Formula, Symmetry, Case, Functional, Remark, Result
4H-silicon carbide, P63mc, "P–Cl complex (PC–ClC), most stable geometry for each charge state", DFT-r2SCAN, not checked against measurements, "(0/-1) acceptor level above the valence band 2.54 eV; rate of change with pressure of E_T − E_V for the (0/-1) level 6 meV/GPa; d(E_C − E_T)/dp, 0/-1 level -4 meV/GPa"
RuSi, Pm-3m, "dissolved Cr, rich limits set by the pure elements or spontaneous vacancies, ignoring other compounds", optB86b-vdW on r2SCAN geometries, the same calculation in r2SCAN missed its lab check; may not be converged with the cell's size; this route is in doubt, "Q (V_Ru mechanism, equilibrium, Ru-rich, from the most stable site) 4.87 eV; Si-rich equilibrium activation enthalpy of diffusion via V_Ru, with its most stable site as the zero of energy 4.26 eV"
clean Cu(111) surface, -, "C atom (bonded to 4 C; one of 2 alike) of intact adsorbed 2,2,6,6-tetramethyl-3,5-heptanedione (enol), coverage = 0.67/nm2", RPBE ΔSCF on r2SCAN+rVV10 geometries, "its lab check passed, but had no case like this", "C 1s BE (vs. E_F, one-point calibration to experiment) 285.49 eV"
entrance-channel complex of the gas-phase Sn(C2H5)2(CH3)2 + Zn(C2H5)2 → Sn(C2H5)3(CH3) + Zn(C2H5)(CH3) exchange reaction, -, singlet state, ωB97M-V//ωB97X-D3(BJ), not checked against measurements, enthalpy change from the free reactants at 298 K -16.5 kJ mol⁻¹
dissociation of adsorbed Mo(CH2CHCHCH2)3 into adsorbed Mo(CH2CHCHCH2)2(CH2CHCCH2) and H on O-precovered Mo(110) (11.4 O atoms per nm²), -, supercell area of 1.75 nm², rev-vdW-DF2, "this method missed its lab check on clean surfaces' barriers; the layer has a lower arrangement that the search missed; the barrier may be far too high, as the path may not begin at the reactant's lowest pose; the layer rearranges into a higher form than its reference, and a lower one may exist; any barrier to entering the layer is left out", E_TS relative to the gas-phase reactant -0.64 eV
amorphous In-Ga-Zn oxide (In:Ga:Zn = 1:2:1), -, "In atom (neighbours O at 2.08, 2.12, 2.22, 2.26 and 2.34 Å; nearest metal Ga at 2.98 Å; 3.16 Å from the defect) at an O vacancy holding one H (charge 0; as H on metal; the missing O was bonded to 2 In and 1 Ga; nearest metals Ga at 2.0 Å, In at 2.1 Å, In at 2.2 Å, In at 3.2 Å and Zn at 3.3 Å)", HSE06 on r2SCAN geometries, a learned potential made the glass; it may ionize in a larger cell; this form is never the stable one in HSE06, integrated s spin density within the atom's PAW sphere 0.039 electrons; l = 1 projected spin population in the atom's PAW augmentation sphere 0.017 electrons; d-orbital spin population in the atom's PAW sphere 0.004 electrons
CdF2(111) facet, -, "reaction Cd* + 2 F* + HNMe2(g) → Cd vacancy + CdF(NMe2)(g) + HF(g) at a top Cd atom (originally bonded to 7 F), 1.50 nm² supercell", ωB97M-V//r2SCAN+rVV10, r2SCAN+rVV10 missed its lab check on which materials etch, total reaction energy per atom removed 5.35 eV
near-interface B_Si–H complex in SiO2/Si(001) model 2, -, "d_int = 2.8 Å (in Si, from interface #1)", HISS, one site in one model; shallow levels aren't counted, thermodynamically stable charge state with the Fermi level at the Si valence band maximum 0.00 e; stable charge state at the Si CBM -1 e